Calculated properties

crystal	space group	theory	computed bandgap energy [eV]	lab value
ordered In0.5Ga0.5As	R-3m, #166	revTPSS	0.00	In0.5Ga0.5As (alloy, F-43m): band gap 0.75 eV
MnMg6As2	P-62m, #189	HSE06	0.00	-
CrFBr2	Immm, #71	evGW@r2SCAN	4.38	-
AlGa3As3Sb	R3m, #160	GGA-PBEsol	0.00	-